Computed values

CaY₂Se₃ [P-3m1, no. 164]
functional: DFT (r2SCAN)
energy of formation: -2.12 eV per atom

C40 NbSi2 [P6222]
functional: DFT (r2SCAN)
energy of formation: -0.53 eV per atom
expt.: formation enthalpy -32.1 kcal/mol (298 K)

Y3Rh2Au3 [P4/mmm]
functional: DFT (r2SCAN)
energy of formation: -0.74 eV per atom

fcc Zr
functional: DFT (r2SCAN)
energy of formation: 0.07 eV per atom

Mg₁₄CdZnO₁₆ [P4/mmm, no. 123]
functional: DFT (r2SCAN)
energy of formation: -2.75 eV per atom

chalcopyrite-type BeSiP₂
functional: hybrid DFT (HSE06)
energy of formation: -0.46 eV per atom

Mg₂HgTe₃ [Cc, no. 9]
functional: hybrid DFT (HSE06)
energy of formation: -0.78 eV per atom

SnSb2Te3 [P-3m1]
functional: r2SCAN+rVV10
energy of formation: -0.15 eV per atom

RbSrNb₂O₆ [P4/mmm, no. 123]
functional: r2SCAN+rVV10
energy of formation: -3.01 eV per atom

Cu₅Zn₆V₆O₂₆ [P-1, no. 2]
functional: r2SCAN+U
energy of formation: -1.83 eV per atom

chalcopyrite CuBSe₂ [I-42d, no. 122]
functional: r2SCAN+rVV10
energy of formation: -0.19 eV per atom

HfTiCN [R3m, no. 160]
functional: r2SCAN+rVV10
energy of formation: -1.55 eV per atom

Y₃GeO₇ [C222₁, no. 20]
functional: DFT (r2SCAN)
energy of formation: -3.10 eV per atom

La2ThB2N4 [Immm]
functional: DFT (r2SCAN)
energy of formation: -1.53 eV per atom

Ga₂GeO₄F₂ [Pnma, no. 62]
functional: hybrid DFT (HSE06)
energy of formation: -2.16 eV per atom

Si2Se [Cmcm]
functional: DFT (r2SCAN)
energy of formation: -0.20 eV per atom